Simulation summary

According to optB88-vdW//r²SCAN+rVV10, H2 adsorbed on amorphous Si3N4 with 4.3 NH2 and 4.3 NH per nm², carrying the product of N-H* + Ru(C6H6)(chd) → N-Ru(C6H6)(chd·H)* (1.16 nm² cell) (remark: not checked against measurements; one patch of a glass that a learned potential made; the precursor's own reaction is doubtful; the slab has a lower form) has a ΔE_ads for the molecularly adsorbed state (negative = stable) of -0.17 eV.
At the ωB97M-V//r²SCAN+rVV10 level, pyridine adsorbed on a-TiO2 slab with 4.1 surface OH per nm² (1.46 nm² cell) (remark: not checked against measurements; one patch of a glass that a learned potential made) shows a ΔE_ads for the molecularly adsorbed state (negative = stable) of -1.41 eV.